When Cl2 P4 Se1 Si1 (space group P2_1/c) is calculated with r2SCAN with independent particles and HSE06's gap, the polarization anisotropy of the absorption onset is 1.70 eV, the electronic contribution to the relative permittivity at the independent-particle level is 5.85, the theoretical maximum solar cell efficiency for a film 500 nm thick is 31.6 % and the linear absorption coefficient at a wavelength of 589 nm is 4.74 per μm. We ran r2SCAN with independent particles and HSE06's gap on Si3As11 (space group Pm) (gap: HSE06, wavelength: 589, thickness: 500) and found that its polarization anisotropy of the absorption onset is 0.61 eV, its linear absorption coefficient at a wavelength of 589 nm is 10.66 per μm, its theoretical maximum solar cell efficiency for a film 500 nm thick is 23.9 % and its electronic contribution to the relative permittivity at the independent-particle level is 12.46. We ran r2SCAN+rVV10 with independent particles and HSE06's gap on In7 S8 Tl1 (space group R3m) and found that its polarization anisotropy of the absorption onset is 1.26 eV, its electronic contribution to the relative permittivity at the independent-particle level is 6.86, its theoretical maximum solar cell efficiency for a film 500 nm thick is 27.9 % and its linear absorption coefficient at a wavelength of 589 nm is 2.49 per μm. When Br1 Cu4 Ge2 H1 I4 (space group P3m1) is calculated with r2SCAN with independent particles and HSE06's gap, the polarization anisotropy of the absorption onset is 1.08 eV, the electronic contribution to the relative permittivity at the independent-particle level is 6.02, the theoretical maximum solar cell efficiency for a film 500 nm thick is 16.7 % and the linear absorption coefficient at a wavelength of 589 nm is 4.60 per μm. We ran r2SCAN+rVV10 with independent particles and HSE06's gap on Hg1 Mg2 Te3 (space group Cc) and found that its polarization anisotropy of the absorption onset is 0.03 eV, its electronic contribution to the relative permittivity at the independent-particle level is 6.59, its theoretical maximum solar cell efficiency for a film 500 nm thick is 19.9 % and its linear absorption coefficient at a wavelength of 589 nm is 0.91 per μm. We ran r2SCAN with independent particles and HSE06's gap on O3 Rb1 Te1 (space group I4mm) (gap: HSE06, wavelength: 589, thickness: 500) and found that its polarization anisotropy of the absorption onset is 0.00 eV, its linear absorption coefficient at a wavelength of 589 nm is 0.00 per μm, its theoretical maximum solar cell efficiency for a film 500 nm thick is 3.9 % and its electronic contribution to the relative permittivity at the independent-particle level is 4.75. When Be1 H6 Si3 (space group P-1) is calculated with r2SCAN with independent particles and HSE06's gap, the polarization anisotropy of the absorption onset is 1.68 eV, the electronic contribution to the relative permittivity at the independent-particle level is 3.78, the theoretical maximum solar cell efficiency for a film 500 nm thick is 0.8 % and the linear absorption coefficient at a wavelength of 589 nm is 0.00 per μm. When Ge2 Te5 Zn3 (space group R3m) is calculated with r2SCAN with independent particles and HSE06's gap, the polarization anisotropy of the absorption onset is 0.23 eV, the electronic contribution to the relative permittivity at the independent-particle level is 16.24, the theoretical maximum solar cell efficiency for a film 30 nm thick is 22.9 % and the linear absorption coefficient at a wavelength of 589 nm is 55.63 per μm. We ran r2SCAN with independent particles and HSE06's gap on B2 O47 Si18 Zn8 (space group C2) (gap: HSE06, wavelength: 355, thickness: 500) and found that its polarization anisotropy of the absorption onset is 0.72 eV, its linear absorption coefficient at a wavelength of 355 nm is 0.00 per μm, its theoretical maximum solar cell efficiency for a film 500 nm thick is 0.0 %, its electronic contribution to the relative permittivity at the independent-particle level is 2.32 and its νd is 71.3. When O9 Rb4 Re2 (space group P1) (gap: G0W0, wavelength: 470, thickness: 500) is calculated with r2SCAN with independent particles and G0W0's gap, the polarization anisotropy of the absorption onset is 0.47 eV, the linear absorption coefficient at a wavelength of 470 nm is 0.00 per μm, the theoretical maximum solar cell efficiency for a film 500 nm thick is 0.0 %, the electronic contribution to the relative permittivity at the independent-particle level is 2.95 and the νd is 38.6. We ran r2SCAN with independent particles and HSEsol's gap on Au1 P3 Si2 (space group Cmc2_1) (gap: own, wavelength: 1310, thickness: 500) and found that its polarization anisotropy of the absorption onset is 0.05 eV, its linear absorption coefficient at a wavelength of 1310 nm is 0.00 per μm, its theoretical maximum solar cell efficiency for a film 500 nm thick is 21.5 % and its electronic contribution to the relative permittivity at the independent-particle level is 13.24. We ran r2SCAN+rVV10 with independent particles and HSE06's gap on Dy9H11S8 (space group R-3m) and found that its polarization anisotropy of the absorption onset is 0.76 eV, its electronic contribution to the relative permittivity at the independent-particle level is 6.66, its theoretical maximum solar cell efficiency for a film 500 nm thick is 6.5 % and its linear absorption coefficient at a wavelength of 589 nm is 0.00 per μm. We ran r2SCAN+U with independent particles and r2SCAN+U's gap on Ca1 Mo1 O3 (space group Pnma) and found that its polarization anisotropy of the absorption onset is 0.13 eV, its electronic contribution to the relative permittivity at the independent-particle level is 6.12, its linear absorption coefficient at a wavelength of 589 nm is 20.31 per μm and its theoretical maximum solar cell efficiency for a film 30 nm thick is 7.7 %. We ran r2SCAN with independent particles and HSE06's gap on Mo1 O4 Sn1 (space group I4_1/a) and found that its polarization anisotropy of the absorption onset is 0.38 eV, its electronic contribution to the relative permittivity at the independent-particle level is 6.39, its theoretical maximum solar cell efficiency for a film 500 nm thick is 8.9 % and its linear absorption coefficient at a wavelength of 589 nm is 0.00 per μm. We ran r2SCAN with independent particles and G0W0's gap on Mg3 P2 (space group P-3m1) and found that its polarization anisotropy of the absorption onset is 0.50 eV, its electronic contribution to the relative permittivity at the independent-particle level is 7.62, its theoretical maximum solar cell efficiency for a film 500 nm thick is 2.2 % and its linear absorption coefficient at a wavelength of 589 nm is 0.00 per μm. When Ga4 Se5 Zn1 (space group Cmcm) is calculated with r2SCAN with independent particles and HSE06's gap, the polarization anisotropy of the absorption onset is 1.25 eV, the electronic contribution to the relative permittivity at the independent-particle level is 7.07, the theoretical maximum solar cell efficiency for a film 500 nm thick is 23.6 % and the linear absorption coefficient at a wavelength of 589 nm is 1.29 per μm. When Al2 Te4 Zn1 (space group I-4) (gap: HSE06, wavelength: 193, thickness: 500) is calculated with r2SCAN with independent particles and HSE06's gap, the polarization anisotropy of the absorption onset is 0.02 eV, the linear absorption coefficient at a wavelength of 193 nm is 158.58 per μm, the theoretical maximum solar cell efficiency for a film 500 nm thick is 10.3 % and the electronic contribution to the relative permittivity at the independent-particle level is 7.19. We ran r2SCAN with independent particles and HSE06's gap on In1 La1 O8 W2 (space group I-4) and found that its polarization anisotropy of the absorption onset is 0.21 eV, its electronic contribution to the relative permittivity at the independent-particle level is 4.79, its theoretical maximum solar cell efficiency for a film 500 nm thick is 9.7 % and its linear absorption coefficient at a wavelength of 589 nm is 0.00 per μm. We ran r2SCAN with independent particles and G0W0's gap on AlSbO4 (space group Cmm2) (gap: G0W0, wavelength: 589, thickness: 500) and found that its polarization anisotropy of the absorption onset is 0.03 eV, its linear absorption coefficient at a wavelength of 589 nm is 0.00 per μm, its theoretical maximum solar cell efficiency for a film 500 nm thick is 0.8 % and its electronic contribution to the relative permittivity at the independent-particle level is 3.32. We ran r2SCAN+rVV10 with independent particles and HSE06's gap on As4 Cl3 Ga4 H4 I1 (space group Pm) and found that its polarization anisotropy of the absorption onset is 1.93 eV, its electronic contribution to the relative permittivity at the independent-particle level is 5.51, its theoretical maximum solar cell efficiency for a film 500 nm thick is 20.7 % and its linear absorption coefficient at a wavelength of 589 nm is 1.23 per μm. When Sb2 Se4 Sr1 Te6 (space group C222_1) (gap: HSE06, wavelength: 589, thickness: 50) is calculated with r2SCAN with independent particles and HSE06's gap, the polarization anisotropy of the absorption onset is 0.02 eV, the linear absorption coefficient at a wavelength of 589 nm is 50.06 per μm, the theoretical maximum solar cell efficiency for a film 50 nm thick is 22.0 % and the electronic contribution to the relative permittivity at the independent-particle level is 16.69. We ran r2SCAN with independent particles and HSE06's gap on MnScGaS4 (space group Pnma) (gap: HSE06, wavelength: 589, thickness: 500) and found that its polarization anisotropy of the absorption onset is 0.22 eV, its linear absorption coefficient at a wavelength of 589 nm is 0.00 per μm, its theoretical maximum solar cell efficiency for a film 500 nm thick is 6.6 % and its electronic contribution to the relative permittivity at the independent-particle level is 6.09. When Hg1 In2 Se2 (space group P-6m2) is calculated with r2SCAN with independent particles and HSE06's gap, the polarization anisotropy of the absorption onset is 1.20 eV, the electronic contribution to the relative permittivity at the independent-particle level is 7.67, the theoretical maximum solar cell efficiency for a film 500 nm thick is 28.3 % and the linear absorption coefficient at a wavelength of 589 nm is 2.78 per μm. We ran r2SCAN with independent particles and HSE06's gap on Au3 Gd1 O6 (space group P-3m1) (gap: HSE06, wavelength: 589, thickness: 500) and found that its polarization anisotropy of the absorption onset is 0.02 eV, its linear absorption coefficient at a wavelength of 589 nm is 0.00 per μm, its theoretical maximum solar cell efficiency for a film 500 nm thick is 0.9 %, its electronic contribution to the relative permittivity at the independent-particle level is 5.44 and its νd is 16.7. When P4 Se2 Si1 (space group P-1) is calculated with r2SCAN with independent particles and HSE06's gap, the polarization anisotropy of the absorption onset is 1.35 eV, the electronic contribution to the relative permittivity at the independent-particle level is 7.77, the theoretical maximum solar cell efficiency for a film 500 nm thick is 32.0 % and the linear absorption coefficient at a wavelength of 589 nm is 3.88 per μm. When Mo1 Nb1 O4 (space group P2_12_12) is calculated with r2SCAN+U with independent particles and r2SCAN+U's gap, the polarization anisotropy of the absorption onset is 0.04 eV, the electronic contribution to the relative permittivity at the independent-particle level is 6.70, the linear absorption coefficient at a wavelength of 589 nm is 12.53 per μm and the theoretical maximum solar cell efficiency for a film 30 nm thick is 10.6 %. When inverse trirutile Cr2MoO6 (gap: G0W0, wavelength: 589, thickness: 500) is calculated with r2SCAN+U with independent particles and G0W0's gap, the polarization anisotropy of the absorption onset is 0.03 eV, the linear absorption coefficient at a wavelength of 589 nm is 14.32 per μm, the theoretical maximum solar cell efficiency for a film 500 nm thick is 23.4 % and the electronic contribution to the relative permittivity at the independent-particle level is 8.23. We ran r2SCAN with independent particles and r2SCAN's gap on Ca1 Lu2 O4 (space group Pnma) (gap: own, wavelength: 589, thickness: 500) and found that its polarization anisotropy of the absorption onset is 0.23 eV, its linear absorption coefficient at a wavelength of 589 nm is 0.00 per μm, its theoretical maximum solar cell efficiency for a film 500 nm thick is 0.0 %, its electronic contribution to the relative permittivity at the independent-particle level is 4.14 and its νd is 32.1. We ran r2SCAN with independent particles and HSE06's gap on As2 Cl1 Ga2 H2 I1 (space group P3m1) and found that its polarization anisotropy of the absorption onset is 2.21 eV, its electronic contribution to the relative permittivity at the independent-particle level is 5.86, its theoretical maximum solar cell efficiency for a film 500 nm thick is 24.8 % and its linear absorption coefficient at a wavelength of 589 nm is 1.35 per μm. We ran r2SCAN+U with independent particles and r2SCAN+U's gap on La3 O9 Ta1 V2 (space group P2_1/c) (gap: own, wavelength: 589, thickness: 50) and found that its polarization anisotropy of the absorption onset is 0.02 eV, its linear absorption coefficient at a wavelength of 589 nm is 26.99 per μm, its theoretical maximum solar cell efficiency for a film 50 nm thick is 17.3 % and its electronic contribution to the relative permittivity at the independent-particle level is 6.11. When Pt4 Sb1 Sn3 Y1 Zr3 (space group P-43m) is calculated with r2SCAN with independent particles and HSE06's gap, the polarization anisotropy of the absorption onset is 0.00 eV, the electronic contribution to the relative permittivity at the independent-particle level is 15.14, the theoretical maximum solar cell efficiency for a film 30 nm thick is 9.4 % and the linear absorption coefficient at a wavelength of 589 nm is 2.93 per μm. When Be4 C5 N10 Zn1 (space group I-4) (gap: HSE06, wavelength: 355, thickness: 500) is calculated with r2SCAN with independent particles and HSE06's gap, the polarization anisotropy of the absorption onset is 0.23 eV, the linear absorption coefficient at a wavelength of 355 nm is 0.00 per μm, the theoretical maximum solar cell efficiency for a film 500 nm thick is 0.0 %, the electronic contribution to the relative permittivity at the independent-particle level is 3.69 and the νd is 36.7.